Computed values

We ran r2SCAN on LiGa2SbO6 [Pmn21] and found that its electron effective mass for density of states calculations is 0.33 m0, its m*e along the lightest axis is 0.30 m0, its electron effective mass in the heaviest direction is 0.40 m0, its vertical energy gap from the conduction band edge to the next band up is 2.64 eV, its hole density-of-states effective mass is 3.56 m0 and its lowest hole effective mass in any crystal direction is 1.14 m0. When trigonal CaMn5As4 [#164] is calculated with r2SCAN, the electron effective mass for density of states calculations is 2.95 m0, the m*e along the lightest axis is 0.80 m0, the electron effective mass in the heaviest direction is 1.02 m0, the vertical energy gap from the conduction band edge to the next band up is 0.22 eV, the hole density-of-states effective mass is 0.76 m0 and the lowest hole effective mass in any crystal direction is 0.22 m0. We ran r2SCAN on trigonal CaBeAsI [#164] and found that its electron effective mass for density of states calculations is 1.94 m0, its m*e along the lightest axis is 0.29 m0, its electron effective mass in the heaviest direction is 12.95 m0, its vertical energy gap from the conduction band edge to the next band up is 0.56 eV, its hole density-of-states effective mass is 1.60 m0 and its lowest hole effective mass in any crystal direction is 0.47 m0. When tetragonal Na2ZnSiSe4 [#121] is calculated with r2SCAN, the electron effective mass for density of states calculations is 0.42 m0, the m*e along the lightest axis is 0.38 m0, the electron effective mass in the heaviest direction is 0.46 m0, the vertical energy gap from the conduction band edge to the next band up is 1.83 eV, the hole density-of-states effective mass is 1.40 m0 and the lowest hole effective mass in any crystal direction is 0.74 m0. We ran r2SCAN on trigonal CaMgZn4As4 [#164] and found that its electron effective mass for density of states calculations is 1.12 m0, its m*e along the lightest axis is 0.23 m0, its electron effective mass in the heaviest direction is 0.62 m0, its vertical energy gap from the conduction band edge to the next band up is 1.02 eV, its hole density-of-states effective mass is 0.96 m0 and its lowest hole effective mass in any crystal direction is 0.50 m0. We ran r2SCAN on rhombohedral SnGeO3 [#148] and found that its electron effective mass for density of states calculations is 3.62 m0, its m*e along the lightest axis is 0.77 m0, its electron effective mass in the heaviest direction is 2.73 m0, its vertical energy gap from the conduction band edge to the next band up is 1.09 eV, its hole density-of-states effective mass is 0.65 m0 and its lowest hole effective mass in any crystal direction is 0.35 m0. We ran r2SCAN+rVV10 on demicheleite-(Cl) (bismuth thiochloride) [#62] and found that its electron effective mass for density of states calculations is 1.09 m0, its m*e along the lightest axis is 0.31 m0, its electron effective mass in the heaviest direction is 1.71 m0, its vertical energy gap from the conduction band edge to the next band up is 0.49 eV, its hole density-of-states effective mass is 1.54 m0 and its lowest hole effective mass in any crystal direction is 0.55 m0. When PbSb2O6-type calcium metaantimonate is calculated with r2SCAN, the electron effective mass for density of states calculations is 0.42 m0, the m*e along the lightest axis is 0.38 m0, the electron effective mass in the heaviest direction is 0.55 m0, the vertical energy gap from the conduction band edge to the next band up is 3.04 eV, the hole density-of-states effective mass is 7.63 m0 and the lowest hole effective mass in any crystal direction is 2.46 m0. We ran r2SCAN+rVV10 on cubic CsSnBr3 [Pm-3m] and found that its electron effective mass for density of states calculations is 0.76 m0, its m*e along the lightest axis is 0.27 m0, its electron effective mass in the heaviest direction is 0.27 m0, its vertical energy gap from the conduction band edge to the next band up is 0.00 eV, its hole density-of-states effective mass is 0.05 m0 and its lowest hole effective mass in any crystal direction is 0.05 m0. When Sr2Ge [Fm-3m] is calculated with r2SCAN+rVV10, the electron effective mass for density of states calculations is 1.32 m0, the m*e along the lightest axis is 0.65 m0, the electron effective mass in the heaviest direction is 0.65 m0, the vertical energy gap from the conduction band edge to the next band up is 1.39 eV, the hole density-of-states effective mass is 5.22 m0 and the lowest hole effective mass in any crystal direction is 1.52 m0. We ran r2SCAN+rVV10 on triclinic potassium plumbite [#2] and found that its electron effective mass for density of states calculations is 0.93 m0, its m*e along the lightest axis is 0.51 m0, its electron effective mass in the heaviest direction is 1.53 m0, its vertical energy gap from the conduction band edge to the next band up is 0.87 eV, its hole density-of-states effective mass is 5.13 m0 and its lowest hole effective mass in any crystal direction is 2.13 m0. When cubic Tl2TeCl6 [#225] is calculated with r2SCAN+rVV10, the electron effective mass for density of states calculations is 1.40 m0, the m*e along the lightest axis is 0.54 m0, the electron effective mass in the heaviest direction is 0.54 m0, the vertical energy gap from the conduction band edge to the next band up is 1.22 eV, the hole density-of-states effective mass is 9.62 m0 and the lowest hole effective mass in any crystal direction is 2.85 m0. We ran r2SCAN on trigonal Cd2PtTe2Br4 [#164] and found that its electron effective mass for density of states calculations is 3.78 m0, its m*e along the lightest axis is 0.41 m0, its electron effective mass in the heaviest direction is 10.22 m0, its vertical energy gap from the conduction band edge to the next band up is 0.89 eV, its density-of-states mass md* for holes calculated with r2SCAN is 3.88 m0 and its lowest hole effective mass in any crystal direction is 0.73 m0. When tetragonal BaMn2N2 [#139] is calculated with r2SCAN, the electron effective mass for density of states calculations is 0.89 m0, the m*e along the lightest axis is 0.35 m0, the electron effective mass in the heaviest direction is 2.20 m0, the vertical energy gap from the conduction band edge to the next band up is 0.94 eV, the hole density-of-states effective mass is 2.69 m0 and the lowest hole effective mass in any crystal direction is 1.05 m0. We ran r2SCAN on orthorhombic SrYCuSe3 [#63] and found that its electron effective mass for density of states calculations is 0.72 m0, its m*e along the lightest axis is 0.36 m0, its electron effective mass in the heaviest direction is 1.05 m0, its vertical energy gap from the conduction band edge to the next band up is 0.59 eV, its hole density-of-states effective mass is 1.15 m0 and its lowest hole effective mass in any crystal direction is 0.60 m0. We ran r2SCAN on orthorhombic LiBiO2 [#72] and found that its electron effective mass for density of states calculations is 1.72 m0, its m*e along the lightest axis is 0.19 m0, its vertical energy gap from the conduction band edge to the next band up is 0.14 eV, its hole density-of-states effective mass is 3.47 m0, its lowest hole effective mass in any crystal direction is 0.50 m0 and its energy separation between the highest and second-highest valence bands at the VBM k-point is 0.34 eV. We ran r2SCAN on LaAgTiO4 [P4/nmm] and found that its electron effective mass for density of states calculations is 0.80 m0, its m*e along the lightest axis is 0.65 m0, its electron effective mass in the heaviest direction is 1.67 m0, its vertical energy gap from the conduction band edge to the next band up is 0.76 eV, its hole density-of-states effective mass is 5.40 m0 and its lowest hole effective mass in any crystal direction is 1.01 m0. We ran r2SCAN+rVV10 on monoclinic Li2HfBr6 [#12] and found that its electron effective mass for density of states calculations is 3.03 m0, its m*e along the lightest axis is 1.45 m0, its electron effective mass in the heaviest direction is 2.66 m0, its vertical energy gap from the conduction band edge to the next band up is 0.28 eV, its hole density-of-states effective mass is 2.08 m0 and its lowest hole effective mass in any crystal direction is 1.14 m0. We ran r2SCAN on monoclinic Na2AgSbS3 [#11] and found that its electron effective mass for density of states calculations is 1.39 m0, its m*e along the lightest axis is 0.39 m0, its electron effective mass in the heaviest direction is 1.45 m0, its vertical energy gap from the conduction band edge to the next band up is 0.13 eV, its hole density-of-states effective mass is 1.55 m0 and its lowest hole effective mass in any crystal direction is 0.65 m0. When rhombohedral SrCdSn2O6 [#146] is calculated with r2SCAN, the electron effective mass for density of states calculations is 0.25 m0, the m*e along the lightest axis is 0.25 m0, the electron effective mass in the heaviest direction is 0.25 m0, the vertical energy gap from the conduction band edge to the next band up is 3.12 eV, the hole density-of-states effective mass is 7.03 m0 and the lowest hole effective mass in any crystal direction is 2.83 m0. When CrOBr [Pmmn] is calculated with r2SCAN+rVV10, the electron effective mass for density of states calculations is 1.59 m0, the m*e along the lightest axis is 1.08 m0, the electron effective mass in the heaviest direction is 3.09 m0, the vertical energy gap from the conduction band edge to the next band up is 0.53 eV, the hole density-of-states effective mass is 0.91 m0 and the lowest hole effective mass in any crystal direction is 0.49 m0. When tetragonal InSn2Br5 [#140] is calculated with r2SCAN+rVV10, the electron effective mass for density of states calculations is 1.15 m0, the m*e along the lightest axis is 0.31 m0, the vertical energy gap from the conduction band edge to the next band up is 0.87 eV, the hole density-of-states effective mass is 4.17 m0, the lowest hole effective mass in any crystal direction is 0.98 m0 and the mh* along the heaviest direction is 1.31 m0. We ran r2SCAN on orthorhombic MgZnO2 [#33] and found that its electron effective mass for density of states calculations is 0.31 m0, its m*e along the lightest axis is 0.32 m0, its electron effective mass in the heaviest direction is 0.32 m0, its vertical energy gap from the conduction band edge to the next band up is 4.19 eV, its hole density-of-states effective mass is 5.11 m0 and its lowest hole effective mass in any crystal direction is 3.40 m0. We ran r2SCAN on rhombohedral KBiTe2 [#166] and found that its electron effective mass for density of states calculations is 0.281 m0, its m*e along the lightest axis is 0.13 m0, its electron effective mass in the heaviest direction is 1.56 m0, its vertical energy gap from the conduction band edge to the next band up is 0.80 eV, its hole density-of-states effective mass is 8.651 m0 and its lowest hole effective mass in any crystal direction is 0.935 m0.